First-principles data

A (110)-oriented surface of yttrium scandium indium nitride YSc$_{2}$In$_{2}$N$_{5}$ (space group I4/mmm) (7.0 Å film) was studied in PBEsol, where its electron affinity χ equals 3.51 eV.